Calculated properties

Formula & Space group & lab value & Method & Result \\
\hline
AlSr$_3$O & Pm$\bar{3}$m, #221 & - & r²SCAN+rVV10 & shortest Sr–O distance 2.57 angstrom; shortest Sr–Al distance 3.64 angstrom \\
NbScSr$_2$O$_6$ & P2$_1$/c, #14 & - & r2SCAN & rigidity modulus 88.9 GPa; modulus of elasticity 226 GPa; Poisson's ratio (μ) 0.27; crystallographic density D$_x$ 5.19 g/cc; bulk modulus −V(∂P/∂V) 162 GPa; universal anisotropy index (5G_V/G$_R$ + K$_V$/K$_R$ − 6) 0.03 \\
CoFe$_3$ & P$\bar{1}$, #2 & CoFe3 (phase not stated): saturation moment per atom 2.5 μB (approximate peak value of Fe-Co alloys near this composition) & r2SCAN & net magnetization 2.45 Bohr magnetons per atom \\
RbKHg2BiSb & P3m1, trigonal & - & r²SCAN+rVV10 & formation energy -0.41 eV atom⁻¹ \\
Pt$_2$Ru$_3$Ta$_2$ & C2/m, #12 & - & r2SCAN & ε$_2$^inter(0.5 eV) 105; ε$_2$^inter(0.75 eV) 77; ε$_2$^inter(1 eV) 55; ε$_2$^inter(1.25 eV) 45; ε$_2$^inter(1.5 eV) 40; ε$_2$^inter(2 eV) 29 \\
Ba2Cu3GaSn4 & P-4m2 & - & r2SCAN & reflectivity at 450 nm 48 %; reflectivity at 550 nm 50 %; reflectivity at 633 nm 50 %; reflectivity at 650 nm 50 % \\
Ni$_7$Hf & Fm$\bar{3}$m, #225 & - & r2SCAN & abs. cross section per particle volume (small sphere in water, 400–700 nm) 14 μm²/μm³; abs. cross section per particle volume (small sphere in water, 700–1350 nm) 3.8 μm²/μm³ \\
Ag$_7$Pt$_3$ & Amm2, #38 & - & r2SCAN & PDOS(E$_F$) of platinum 5d orbitals per eV per atom of Pt 0.41; PDOS(E$_F$) of silver 4d orbitals per eV per atom of Ag 0.051 \\
GaNi$_3$Ca$_3$ & Cmcm, #63 & - & r2SCAN & ε$_2$^inter(0.5 eV) 81; ε$_2$^inter(0.75 eV) 40; ε$_2$^inter(1 eV) 25; ε$_2$^inter(1.25 eV) 21; ε$_2$^inter(1.5 eV) 19; ε$_2$^inter(2 eV) 13 \\
ZnRu$_2$Si & Cmcm, #63 & - & r2SCAN & reflectivity at 450 nm 45 %; reflectivity at 550 nm 39 %; reflectivity at 633 nm 32 %; reflectivity at 650 nm 35 % \\
MnSe$_2$ & Cmce, #64 & - & r²SCAN+rVV10 & shortest Mn–Se distance 2.48 angstrom \\
Au$_2$CuSr$_2$ & Immm, #71 & - & r2SCAN & shortest Cu–Au distance 2.66 angstrom; shortest Sr–Au distance 3.21 angstrom \\
MnNiP$_2$O$_7$ & C2, #5 & - & r²SCAN+U & atomic volume 10.9 Å^3/atom \\
gamma-brass Zn$_{11}$Ni$_2$ & - & - & r2SCAN & ε$_2$^inter(0.5 eV) 38; ε$_2$^inter(0.75 eV) 29; ε$_2$^inter(1 eV) 35; ε$_2$^inter(1.25 eV) 43; ε$_2$^inter(1.5 eV) 59; ε$_2$^inter(2 eV) 41 \\
CsCN$_5$ & P2$_1$/c, #14 & - & r2SCAN & electron DOS mass m$_{de}$ 16 m_0; N$_C$ (300 K) 1.5e+21 cm⁻³; energy separation between the two lowest conduction bands 0.00 eV; m$_{dh}$* 32 m_0; effective valence band density of states (300 K) 4.6e+21 cm⁻³; energy separation ΔE to the next valence band 0.00 eV \\
Ni$_2$Zr$_6$N & C2/m, #12 & - & r2SCAN & shortest Zr–N distance 2.26 angstrom; shortest Zr–Ni distance 2.59 angstrom \\